Relaxed structures from a DFT study of a Si vacancy near the interface of HfO2/SiO2 on Si0.75Ge0.25(001) strained to Si

They can include metastable forms and reference structures, such as a clean host or a free molecule. Learned potentials proposed many of the starting structures, and made any amorphous part.

A periodic cell (Ge22H4Hf33O130Si99, charge -3, net moment 1 μB), relaxed in r2SCAN:
288
Lattice="10.8885 0 0 0 10.8885 0 1.0626 -0.3853 38.1647" pbc="T T T"
O 2.813 2.834 0.034
O 8.41 8.081 0.094
Si 4.054 3.89 0.234
Si 9.497 9.294 0.227
Si 1.607 1.776 0.345
Si 2.021 7.083 0.334
Si 4.103 9.402 0.319
Si 7.519 1.814 0.508
Si 9.154 3.587 0.509
Si 7.223 7.029 0.454
Si 0.279 8.175 1.545
Ge 2.884 0.107 1.567
Si 5.668 2.777 1.606
Si 8.487 0.03 1.655
Si 3.096 5.534 1.681
Ge 5.668 8.3 1.719
Ge 0.071 2.763 1.801
Ge 8.3 5.391 1.77
Si 4.451 1.293 2.975
Ge 1.585 4.209 3.021
Si 9.812 6.81 2.977
Si 1.588 9.552 3.004
Si 4.38 6.863 3.131
Si 9.745 1.281 3.183
Si 6.917 4.056 3.157
Ge 6.881 9.91 3.167
Ge 3.003 2.676 4.339
Ge 8.355 8.227 4.324
Si 3.049 8.318 4.438
Si 8.206 2.548 4.478
Si 0.198 5.5 4.47
Si 5.661 5.47 4.519
Si 0.263 10.841 4.476
Si 6.659 0.975 5.542
Si 9.677 4.019 5.741
Si 1.624 6.885 5.721
Si 4.541 9.768 5.748
Si 1.618 1.348 5.805
Si 4.277 4.076 5.785
Si 7.051 6.842 5.823
Si 9.746 9.499 5.778
Ge 8.281 -0.02 7.065
Ge 5.634 2.592 7.052
Si 11.085 2.706 7.135
Si 8.405 5.436 7.147
Ge 2.911 5.466 7.144
Si 3.005 0.004 7.157
Ge 0.202 8.122 7.159
Si 5.644 8.2 7.163
Si 9.7 1.327 8.472
Ge 6.979 4.05 8.479
Si 1.536 4.084 8.525
Si 4.328 6.795 8.531
Ge 1.58 9.553 8.528
Si 4.287 1.363 8.581
Si 9.729 6.764 8.575
Si 7.025 9.495 8.564
Si 5.691 0.002 9.918
Si 11.014 -0.029 9.879
Ge 8.353 2.667 9.918
Si 2.939 2.773 9.894
Si 5.63 5.413 9.911
Si 11.095 5.42 9.94
Ge 2.965 8.148 9.941
Si 8.37 8.144 9.94
Si 1.536 1.362 11.11
Si 4.308 4.085 11.35
Si 9.696 4.075 11.267
Si 1.565 6.781 11.318
Si 6.979 6.779 11.265
Si 4.372 9.535 11.277
Si 9.698 9.513 11.345
Si 7.003 1.314 11.384
Ge 2.945 0.074 12.498
Ge 11.053 2.625 12.537
Ge 8.326 5.433 12.683
Si 2.979 5.506 12.7
Ge 5.681 8.153 12.735
Si 11.099 8.152 12.679
Si 8.337 -0.055 12.791
Si 5.66 2.698 12.755
Ge 1.566 4.037 13.88
Si 1.644 9.563 13.889
Si 4.285 1.297 14.066
Si 9.77 1.283 14.067
Si 9.742 6.809 14.066
Si 6.979 4.065 14.166
Si 4.236 6.882 14.19
Ge 7.037 9.486 14.341
Si 2.646 2.47 15.231
Si 10.917 5.174 15.225
Si 0.548 0.147 15.315
Si 8.712 2.932 15.321
Si 3.262 8.744 15.366
Si 5.058 10.386 15.393
Si 5.84 5.729 15.452
Si 8.258 7.794 15.618
O 1.572 1.349 15.756
O 9.817 4.066 15.809
O 7.066 6.716 15.905
H 0.794 5.783 16.334
O 3.078 3.259 16.589
O 8.19 2.154 16.67
O 11.202 10.235 16.742
H 5.293 -0.066 16.802
O 5.116 5.391 16.884
O 2.49 8.643 16.854
O 8.919 8.026 17.117
Si 1.287 9.348 17.711
O 6.501 3.54 18.039
Si 2.613 3.326 18.134
Si 7.87 2.682 18.163
O 10.059 5.862 18.169
O 1.087 3.923 18.255
Si 5.327 4.625 18.281
Si 9.804 7.453 18.358
O 11.231 8.216 18.39
O 9.242 3.42 18.669
O 2.71 1.852 18.763
O 3.845 4.174 18.801
Si 10.521 4.443 18.824
O 1.961 10.232 18.893
O 7.423 1.476 19.12
O 5.956 5.54 19.464
Si 2.104 0.727 19.743
O 9.008 7.68 19.783
O 0.61 1.27 20.108
O 6.694 10.012 20.109
Si 7.567 0.484 20.377
O 10.739 4.697 20.394
O 9.174 0.219 20.486
Si 6.401 5.155 20.979
O 2.96 0.558 21.089
Si 10.378 1.001 21.213
O 7.846 4.504 21.253
Si 9.222 7.947 21.374
Hf 6.018 8.764 21.467
O 5.297 4.13 21.613
O 6.398 6.632 21.674
O 10.414 8.896 21.689
O 7.176 1.115 21.798
O 3.278 5.72 21.863
O 10.001 2.383 22.046
Hf 9.744 4.427 22.017
O 4.154 8.199 22.033
O 9.342 6.549 22.247
O 7.888 8.542 22.2
O 2.855 3.122 22.331
O 1.558 7.651 22.319
Si 3.908 4.325 22.389
O 10.93 0.218 22.52
Si 3.025 7.155 22.541
O 5.448 10.217 22.725
Hf 3.171 1.074 23.034
O 11.301 4.76 23.331
Hf 0.695 9.206 23.274
O 2.569 9.924 23.44
Hf 7.598 6.618 23.499
O 5.041 1.947 23.624
Hf 6.637 0.801 23.687
O 1.496 1.781 23.859
O 6.469 5.005 23.996
Hf 10.399 1.505 24.139
O 3.88 4.542 24.054
O 8.856 4.854 24.124
O 8.397 1.99 24.164
O 3.356 7.184 24.214
O 5.886 7.605 24.186
Hf 4.43 9.183 24.261
Hf 1.87 3.732 24.392
O 11.459 7.806 24.811
Hf 10.449 5.997 24.901
O 8.729 7.452 24.948
O 10.61 10.569 24.918
O 3.698 0.355 25.135
O 6.175 10.132 25.067
Hf 7.476 3.589 25.178
Hf 5.04 5.933 25.157
O 10.966 3.047 25.453
O 1.385 5.474 25.647
O 6.558 1.668 25.688
Hf 4.47 2.265 25.699
O 5.581 4.038 26.129
O 2.648 3.014 26.185
Hf 2.146 7.322 26.177
O 3.69 8.797 26.169
O 6.679 6.309 26.491
O 3.761 6.047 26.687
O 8.543 9.796 26.687
O 9.786 6.01 26.777
Hf 6.732 -0.203 26.919
Hf 8.276 7.619 26.934
O 1.407 0.767 27.012
O 1.255 9.119 27.025
Hf 10.476 10.398 26.964
Hf 3.01 10.52 27.025
O 7.978 3.776 27.064
O 9.88 1.436 27.222
Hf 0.903 2.712 27.356
O 4.663 0.896 27.464
O 6.452 8.839 27.724
Hf 6.481 4.938 28.048
O 1.931 6.921 28.239
O 9.957 7.992 28.155
O 7.218 1.159 28.362
O 10.342 3.925 28.379
Hf 8.833 2.506 28.534
O 2.161 3.851 28.535
O 4.853 3.737 28.657
Hf 3.366 5.485 28.673
O 8.007 6.2 28.701
Hf 9.934 5.875 28.898
O 5.211 6.421 29.019
O 2.755 9.747 28.996
Hf 0.829 8.531 29.13
O 10.599 10.344 29.056
Hf 5.535 1.912 29.325
O 0.903 1.881 29.517
Hf 5.733 8.358 29.548
O 7.264 3.502 29.555
O 5.366 10.515 29.819
O 3.682 1.53 30.04
O 11.037 6.968 30.264
O 9.252 1.904 30.431
Hf 2.327 3.001 30.378
O 7.353 8.232 30.524
O 2.903 5.151 30.569
Hf 10.875 0.511 30.747
Hf 3.559 10.381 30.669
O 9.506 4.692 30.905
O 4.364 8.497 31.049
O 0.937 9.383 31.046
O 5.813 2.53 31.379
Hf 7.891 3.27 31.543
O 1.92 0.882 31.765
O 1.021 3.717 31.821
Si 10.541 4.532 32.126
Si 7.688 8.429 32.091
O 3.471 3.397 32.242
O 7.048 4.953 32.239
O 9.154 7.878 32.346
Hf 11.149 7.899 32.306
O 9.851 0.109 32.432
O 2.367 7.234 32.432
O 7.433 9.976 32.462
Hf 2.486 5.206 32.636
Si 4.81 2.619 32.669
O 7.777 1.727 32.768
O 11.207 5.844 32.783
O 6.484 7.614 32.914
O 3.18 9.858 32.867
O 4.242 1.13 33.026
Si 8.377 0.271 33.078
O 4.706 5.971 33.108
Hf 4.027 7.976 33.131
Si 2.725 0.499 33.153
O 9.725 3.621 33.227
Si 6.355 5.962 33.262
O 5.428 3.333 33.997
O 11.167 8.743 34.092
O 1.898 0.81 34.465
O 2.434 5.215 34.592
O 8.229 0.089 34.695
O 7.161 5.866 34.673
Si 9.951 3.463 34.894
O 3.394 7.629 34.98
O 11.485 2.915 35.201
O 8.758 2.523 35.402
O 9.601 4.937 35.439
O 9.234 7.492 35.387
O 3.466 2.567 35.451
Si 5.093 2.823 35.536
Si 10.734 8.156 35.534
Si 1.935 1.99 35.596
Si 2.423 6.464 35.625
Si 7.782 1.256 35.727
O 6.169 1.583 35.662
Si 8.458 6.092 35.652
O 11.794 6.979 35.855
O 5.43 3.825 36.769
O 10.819 9.225 36.773
O 1.844 1.305 37.05
O 2.826 5.898 37.088
O 7.844 6.035 37.146
O 8.127 0.786 37.212
H 5.805 9.572 37.257
H 10.719 3.642 37.354
O 4.068 7.902 37.988

A periodic cell (Ge22H4Hf33O130Si99, charge -1, net moment 1 μB), relaxed in r2SCAN:
288
Lattice="10.8885 0 0 0 10.8885 0 1.0626 -0.3853 38.1647" pbc="T T T"
O 2.799 2.828 0.053
O 8.385 8.072 0.111
Si 4.044 3.876 0.233
Si 4.041 9.344 0.229
Si 9.467 9.285 0.226
Si 1.595 1.766 0.338
Si 1.965 7.036 0.311
Si 7.214 6.996 0.438
Si 7.553 1.856 0.459
Si 9.19 3.622 0.487
Ge 2.876 0.062 1.512
Si 0.257 8.171 1.54
Si 8.459 0.069 1.645
Si 5.695 2.766 1.588
Ge 5.6 8.254 1.638
Si 3.08 5.523 1.674
Ge 0.063 2.748 1.805
Ge 8.297 5.384 1.778
Si 4.531 1.165 2.878
Ge 1.609 4.168 3.013
Si 9.768 6.85 2.969
Si 1.581 9.544 2.99
Ge 6.721 9.959 3.014
Si 4.357 6.856 3.122
Si 9.728 1.283 3.195
Si 6.916 4.048 3.163
Ge 3.084 2.595 4.34
Ge 8.265 8.313 4.34
Si 3.037 8.316 4.43
Si 0.266 -0.043 4.464
Si 8.222 2.573 4.498
Si 0.196 5.509 4.459
Si 5.658 5.477 4.507
Si 6.743 1.066 5.676
Si 9.688 4.044 5.749
Si 1.619 6.889 5.717
Si 1.626 1.344 5.8
Si 4.292 4.072 5.775
Si 7.029 6.857 5.825
Si 9.732 9.533 5.774
Si 4.516 9.756 5.76
Ge 8.331 0.012 7.133
Ge 5.641 2.645 7.11
Si 0.218 2.726 7.132
Ge 2.917 5.469 7.134
Si 8.41 5.466 7.147
Ge 11.079 8.136 7.147
Si 3.005 0.019 7.168
Si 5.646 8.219 7.175
Si 9.739 1.364 8.507
Si 1.546 4.101 8.528
Ge 6.998 4.093 8.507
Si 4.324 6.81 8.532
Ge 1.577 9.562 8.527
Si 4.287 1.379 8.595
Si 9.731 6.787 8.58
Si 7.032 9.515 8.576
Si 5.696 0.021 9.926
Si 11.036 -0.008 9.897
Ge 8.367 2.697 9.935
Si 2.943 2.794 9.903
Si 5.634 5.445 9.925
Si 11.1 5.439 9.938
Ge 2.96 8.16 9.943
Si 8.375 8.164 9.949
Si 1.549 1.385 11.126
Si 9.706 4.105 11.278
Si 1.564 6.797 11.323
Si 6.987 6.805 11.277
Si 4.374 9.552 11.275
Si 7.007 1.336 11.387
Si 4.311 4.107 11.355
Si 9.704 9.535 11.351
Ge 2.959 0.095 12.502
Ge 11.056 2.647 12.544
Si 2.978 5.524 12.703
Ge 8.335 5.461 12.691
Ge 5.682 8.176 12.736
Si 11.1 8.171 12.682
Si 8.339 -0.033 12.794
Si 5.664 2.72 12.758
Ge 1.564 4.06 13.886
Si 1.648 9.585 13.879
Si 4.29 1.319 14.073
Si 9.768 1.309 14.069
Si 9.743 6.837 14.079
Si 6.985 4.089 14.161
Si 4.238 6.902 14.185
Ge 7.034 9.511 14.341
Si 2.642 2.488 15.23
Si 10.916 5.198 15.233
Si 0.547 0.167 15.301
Si 8.711 2.959 15.323
Si 5.842 5.748 15.444
Si 3.261 8.76 15.356
Si 5.056 10.405 15.399
Si 8.25 7.823 15.622
O 1.573 1.362 15.759
O 9.817 4.089 15.819
O 7.064 6.737 15.906
H 0.792 5.806 16.345
O 3.071 3.286 16.585
O 8.173 2.189 16.671
O 11.186 10.239 16.716
H 5.296 -0.053 16.809
O 2.476 8.64 16.837
O 5.118 5.394 16.871
O 8.896 8.066 17.128
Si 1.274 9.353 17.68
Si 2.596 3.368 18.123
O 6.475 3.543 18.079
Si 7.861 2.709 18.165
O 1.07 3.963 18.246
O 10.03 5.9 18.178
Si 5.311 4.647 18.276
Si 9.785 7.492 18.361
O 11.218 8.243 18.392
O 9.227 3.455 18.673
O 2.683 1.895 18.762
O 3.825 4.211 18.801
Si 10.504 4.478 18.811
O 1.953 10.253 18.85
O 7.458 1.49 19.128
O 5.937 5.577 19.454
Si 2.057 0.746 19.687
O 9.004 7.735 19.799
O 11.443 1.268 20.056
O 6.657 10.069 20.152
Si 7.524 0.545 20.419
O 10.728 4.722 20.388
O 9.116 0.247 20.626
O 2.913 0.562 21.045
Si 6.376 5.185 20.963
Si 10.383 1.027 21.224
O 7.821 4.53 21.245
Si 9.19 7.986 21.39
Hf 5.99 8.793 21.474
O 5.274 4.153 21.599
O 6.371 6.655 21.675
O 7.059 1.214 21.808
O 3.24 5.754 21.828
O 10.354 8.951 21.765
Hf 9.71 4.459 21.987
O 4.137 8.227 22.047
O 10.023 2.411 22.07
O 9.316 6.575 22.246
O 7.847 8.562 22.218
O 2.841 3.137 22.331
O 1.538 7.692 22.32
Si 3.878 4.36 22.353
O 11.043 0.278 22.505
Si 3.003 7.181 22.535
O 5.387 10.269 22.742
Hf 3.135 1.028 22.95
O 11.281 4.808 23.312
Hf 0.684 9.231 23.295
Hf 7.572 6.629 23.494
O 2.577 9.949 23.459
Hf 6.568 0.845 23.697
O 4.891 1.951 23.746
O 1.582 1.81 23.902
O 3.829 4.596 24.012
O 6.459 5.002 23.982
Hf 10.426 1.536 24.124
O 8.849 4.859 24.117
O 8.398 1.975 24.17
O 3.337 7.203 24.211
O 5.87 7.61 24.203
Hf 1.836 3.824 24.339
Hf 4.43 9.189 24.292
O 11.451 7.825 24.828
Hf 10.418 6.029 24.897
O 8.717 7.448 24.95
O 10.624 10.597 24.9
Hf 5.029 5.918 25.146
O 6.21 10.143 25.057
O 3.707 0.331 25.224
Hf 7.492 3.602 25.174
O 10.989 3.067 25.424
O 1.369 5.476 25.63
O 6.569 1.667 25.708
Hf 4.531 2.191 25.885
O 2.707 3.006 26.064
O 5.576 4.006 26.091
Hf 2.146 7.312 26.176
O 3.706 8.767 26.195
O 6.687 6.269 26.485
O 3.748 6.017 26.669
O 8.59 9.766 26.687
O 9.78 5.993 26.771
Hf 6.806 -0.249 26.924
Hf 8.287 7.582 26.947
O 1.446 0.768 27.01
O 1.272 9.115 27.034
Hf 10.51 10.413 26.957
O 7.986 3.754 27.065
Hf 3.009 10.467 27.072
O 9.913 1.446 27.198
Hf 0.929 2.708 27.325
O 4.683 0.882 27.515
O 6.48 8.814 27.723
Hf 6.499 4.911 28.053
O 1.937 6.9 28.234
O 9.963 7.944 28.18
O 7.256 1.131 28.354
O 10.38 3.911 28.36
Hf 8.867 2.493 28.542
O 2.231 3.786 28.48
O 4.895 3.664 28.612
Hf 3.369 5.465 28.657
O 8.012 6.171 28.705
Hf 9.945 5.851 28.916
O 5.213 6.384 29.008
O 2.763 9.718 29.035
O 10.61 10.329 29.037
Hf 0.824 8.507 29.146
Hf 5.586 1.877 29.371
O 0.914 1.864 29.502
O 7.29 3.471 29.563
Hf 5.745 8.324 29.556
O 5.401 10.486 29.828
O 3.715 1.506 30.052
O 11.059 6.932 30.272
O 9.273 1.884 30.431
Hf 2.343 2.967 30.364
O 2.895 5.107 30.54
O 7.36 8.185 30.53
Hf 10.889 0.487 30.748
Hf 3.598 10.361 30.692
O 9.523 4.673 30.885
O 4.389 8.469 31.056
O 0.903 9.357 31.05
O 5.831 2.515 31.393
Hf 7.914 3.25 31.56
O 1.932 0.853 31.757
O 1.034 3.688 31.805
Si 10.557 4.508 32.109
Si 7.692 8.394 32.099
O 3.48 3.374 32.232
O 7.057 4.933 32.234
Hf 11.148 7.873 32.32
O 9.862 0.087 32.427
O 2.375 7.211 32.423
O 9.155 7.836 32.354
O 7.445 9.946 32.454
Hf 2.495 5.182 32.627
Si 4.815 2.599 32.674
O 7.785 1.696 32.763
O 11.217 5.815 32.777
O 6.482 7.588 32.922
O 3.188 9.833 32.865
O 4.247 1.106 33.019
Si 8.387 0.24 33.071
O 4.704 5.94 33.1
Hf 4.03 7.945 33.145
Si 2.729 0.474 33.152
O 9.726 3.595 33.2
Si 6.355 5.934 33.26
O 5.428 3.314 34.001
O 11.163 8.729 34.098
O 1.901 0.787 34.461
O 2.409 5.18 34.578
O 8.237 0.061 34.688
O 7.157 5.834 34.672
Si 9.952 3.44 34.872
O 3.387 7.578 34.984
O 11.48 2.887 35.191
O 8.752 2.51 35.376
O 9.609 4.918 35.412
O 9.225 7.473 35.388
O 3.468 2.543 35.455
Si 5.096 2.795 35.536
Si 10.722 8.142 35.537
Si 1.933 1.97 35.589
Si 8.46 6.063 35.638
Si 2.399 6.421 35.62
Si 7.785 1.237 35.706
O 6.17 1.555 35.654
O 11.784 6.967 35.862
O 5.436 3.792 36.775
O 10.793 9.214 36.778
O 1.839 1.288 37.046
O 2.776 5.824 37.083
O 7.856 5.991 37.136
O 8.144 0.783 37.195
H 5.74 9.507 37.163
H 10.78 3.707 37.353
O 3.982 7.861 37.927

A periodic cell (Ge22H4Hf33O130Si99), relaxed in r2SCAN:
288
Lattice="10.8885 0 0 0 10.8885 0 1.0626 -0.3853 38.1647" pbc="T T T"
O 2.826 2.794 0.071
O 8.373 8.133 0.167
Si 9.494 9.305 0.24
Si 1.583 1.779 0.325
Si 4.066 3.84 0.251
Si 2.056 7.071 0.305
Si 4.12 9.424 0.359
Si 7.508 1.805 0.508
Si 9.124 3.599 0.489
Si 7.181 7.092 0.493
Si 0.279 8.154 1.503
Ge 2.809 0.067 1.576
Si 8.515 0.079 1.711
Si 5.673 2.701 1.686
Ge 8.26 5.403 1.742
Si 3.13 5.525 1.659
Ge 0.076 2.81 1.762
Ge 5.662 8.402 1.859
Si 9.796 6.807 2.922
Si 4.289 1.281 3.003
Ge 1.6 4.225 2.978
Si 1.53 9.502 2.994
Si 4.378 6.843 3.136
Si 9.833 1.323 3.168
Si 6.929 4.062 3.155
Ge 6.987 9.989 3.34
Ge 2.945 2.695 4.387
Si 8.383 2.685 4.42
Si 0.181 5.495 4.439
Si 2.914 8.18 4.396
Ge 8.408 8.196 4.386
Si 5.668 5.457 4.514
Si 0.275 10.83 4.475
Si 7.025 1.086 5.419
Si 4.313 9.609 5.615
Si 1.584 6.799 5.74
Si 1.592 1.336 5.824
Si 4.296 4.055 5.768
Si 9.736 4.071 5.773
Si 7.046 6.824 5.82
Si 9.807 9.472 5.798
Ge 5.647 2.489 6.939
Si 2.982 -0.045 7.119
Ge 8.363 -0.047 7.081
Ge 2.932 5.423 7.149
Si 5.624 8.22 7.08
Si 0.208 2.706 7.153
Si 8.398 5.433 7.155
Ge 0.217 8.075 7.184
Ge 6.984 3.98 8.418
Si 4.308 1.297 8.516
Si 9.729 1.332 8.494
Si 1.554 4.064 8.535
Si 4.337 6.799 8.493
Ge 1.581 9.517 8.534
Si 7.003 9.493 8.509
Si 9.718 6.747 8.589
Si 5.698 -0.019 9.898
Si 11.028 -0.05 9.88
Si 2.972 2.734 9.851
Ge 8.351 2.652 9.915
Si 5.637 5.378 9.853
Si 11.101 5.403 9.936
Ge 2.981 8.124 9.936
Si 8.349 8.141 9.911
Si 1.563 1.342 11.09
Si 6.982 6.748 11.227
Si 4.316 4.064 11.313
Si 9.7 4.063 11.257
Si 1.568 6.765 11.306
Si 4.385 9.515 11.263
Si 9.685 9.499 11.325
Si 7 1.295 11.369
Ge 2.961 0.057 12.484
Ge 11.064 2.606 12.512
Si 5.662 2.687 12.734
Ge 8.333 5.426 12.668
Si 2.985 5.482 12.673
Ge 5.686 8.12 12.708
Si 11.094 8.139 12.654
Si 8.334 -0.069 12.775
Ge 1.564 4.026 13.855
Si 1.641 9.553 13.854
Si 9.767 1.275 14.043
Si 4.286 1.289 14.053
Si 6.98 4.056 14.141
Si 9.742 6.806 14.052
Si 4.236 6.863 14.164
Ge 7.033 9.464 14.312
Si 2.64 2.463 15.215
Si 10.92 5.168 15.205
Si 0.544 0.136 15.28
Si 8.711 2.927 15.305
Si 3.252 8.727 15.333
Si 5.84 5.716 15.433
Si 5.055 10.367 15.368
Si 8.256 7.79 15.609
O 1.57 1.333 15.724
O 9.818 4.06 15.778
O 7.07 6.702 15.872
H 0.797 5.778 16.313
O 3.057 3.267 16.564
O 8.18 2.162 16.652
O 11.186 10.212 16.691
H 5.307 -0.1 16.777
O 2.477 8.624 16.813
O 5.116 5.379 16.858
O 8.899 8.04 17.108
Si 1.276 9.336 17.668
O 6.48 3.527 18.034
Si 7.864 2.691 18.149
Si 2.592 3.351 18.111
O 1.07 3.952 18.231
O 10.034 5.884 18.156
Si 5.317 4.626 18.265
Si 9.787 7.474 18.352
O 11.221 8.223 18.369
O 9.229 3.443 18.644
O 2.674 1.875 18.741
O 3.83 4.187 18.779
Si 10.504 4.465 18.804
O 1.953 10.242 18.83
O 7.454 1.481 19.116
O 5.945 5.549 19.442
Si 2.052 0.732 19.68
O 9.011 7.726 19.786
O 11.436 1.25 20.044
O 6.65 10.068 20.149
Si 7.518 0.543 20.417
O 10.721 4.712 20.378
O 9.11 0.246 20.622
O 2.908 0.557 21.037
Si 6.377 5.178 20.962
Si 10.379 1.022 21.221
O 7.823 4.524 21.243
Si 9.194 7.984 21.381
Hf 5.987 8.794 21.477
O 5.273 4.151 21.6
O 6.37 6.652 21.663
O 7.052 1.22 21.801
O 3.243 5.754 21.832
O 10.36 8.949 21.75
Hf 9.711 4.459 21.988
O 4.134 8.229 22.046
O 10.024 2.411 22.061
O 9.317 6.574 22.237
O 7.85 8.56 22.207
O 2.84 3.139 22.328
O 1.538 7.69 22.323
Si 3.879 4.36 22.358
O 11.039 0.278 22.504
Si 3.004 7.182 22.538
O 5.388 10.272 22.742
Hf 3.13 1.032 22.945
O 11.28 4.812 23.311
Hf 0.682 9.231 23.291
Hf 7.572 6.633 23.488
O 2.575 9.953 23.456
Hf 6.566 0.854 23.693
O 4.886 1.954 23.741
O 1.58 1.816 23.901
O 3.83 4.595 24.017
O 6.458 5.01 23.988
Hf 10.424 1.542 24.121
O 8.848 4.864 24.115
O 8.397 1.984 24.168
O 3.337 7.206 24.214
O 5.87 7.616 24.196
Hf 1.833 3.83 24.342
Hf 4.429 9.195 24.293
O 11.448 7.831 24.83
Hf 10.416 6.034 24.899
O 8.713 7.452 24.947
O 10.624 10.608 24.903
O 6.204 10.155 25.061
O 3.699 0.341 25.224
Hf 7.491 3.609 25.18
Hf 5.027 5.927 25.151
O 10.986 3.073 25.426
O 1.366 5.483 25.633
O 6.567 1.679 25.705
Hf 4.526 2.204 25.879
O 2.702 3.016 26.07
O 5.574 4.017 26.099
Hf 2.142 7.321 26.18
O 3.701 8.776 26.195
O 6.681 6.287 26.493
O 3.745 6.027 26.677
O 8.59 9.778 26.686
O 9.776 6.006 26.775
Hf 6.808 -0.231 26.923
Hf 8.286 7.595 26.945
O 1.442 0.784 27.022
O 1.268 9.128 27.037
Hf 10.509 10.43 26.958
O 7.98 3.768 27.074
Hf 3.007 10.481 27.068
O 9.909 1.462 27.21
Hf 0.925 2.724 27.329
O 4.675 0.906 27.517
O 6.48 8.835 27.73
Hf 6.496 4.93 28.059
O 1.926 6.908 28.239
O 9.962 7.955 28.184
O 7.248 1.151 28.357
O 10.374 3.929 28.375
O 2.228 3.798 28.492
Hf 8.861 2.509 28.551
O 4.892 3.691 28.629
Hf 3.367 5.478 28.663
O 8.011 6.186 28.715
Hf 9.943 5.871 28.921
O 5.207 6.407 29.019
O 2.762 9.729 29.033
O 10.605 10.342 29.043
Hf 0.822 8.523 29.148
Hf 5.581 1.897 29.375
O 0.904 1.884 29.516
O 7.286 3.49 29.577
Hf 5.747 8.346 29.56
O 5.391 10.508 29.831
O 3.711 1.531 30.065
O 11.048 6.957 30.288
O 9.26 1.894 30.445
Hf 2.331 2.986 30.38
O 7.359 8.214 30.543
O 2.879 5.127 30.55
Hf 10.88 0.505 30.749
Hf 3.586 10.383 30.687
O 9.52 4.68 30.925
O 4.391 8.497 31.067
O 0.912 9.38 31.055
O 5.838 2.525 31.412
Hf 7.909 3.271 31.57
O 1.929 0.884 31.76
O 1.032 3.708 31.841
Si 10.556 4.53 32.149
Si 7.691 8.426 32.11
O 3.489 3.406 32.247
O 7.06 4.949 32.278
Hf 11.146 7.898 32.32
O 9.871 0.101 32.444
O 2.378 7.237 32.428
O 9.154 7.871 32.376
O 7.444 9.978 32.471
Hf 2.496 5.21 32.631
Si 4.818 2.623 32.687
O 7.808 1.73 32.802
O 11.22 5.846 32.798
O 6.486 7.616 32.937
O 3.182 9.864 32.872
Si 8.398 0.263 33.088
O 4.242 1.139 33.051
O 4.704 5.971 33.122
Hf 4.033 7.98 33.133
Si 2.725 0.507 33.153
O 9.732 3.646 33.269
Si 6.354 5.965 33.284
O 5.434 3.329 34.024
O 11.175 8.732 34.12
O 1.891 0.838 34.457
O 2.413 5.222 34.592
O 8.257 0.068 34.71
O 7.138 5.878 34.715
Si 9.941 3.478 34.929
O 3.385 7.643 34.989
O 11.484 2.939 35.246
O 8.772 2.507 35.442
O 9.233 7.495 35.438
O 3.476 2.57 35.496
Si 5.11 2.793 35.547
O 9.552 4.932 35.52
Si 1.934 2.005 35.592
Si 2.419 6.473 35.615
Si 10.734 8.157 35.556
Si 7.795 1.233 35.73
O 6.179 1.549 35.669
Si 8.426 6.111 35.693
O 11.8 6.994 35.92
O 5.479 3.762 36.813
O 10.799 9.241 36.802
O 1.844 1.287 37.043
O 2.864 5.896 37.071
O 8.118 0.762 37.234
O 7.781 6.123 37.193
H 10.71 3.638 37.345
H 5.849 9.605 37.322
O 4.145 7.876 38.024
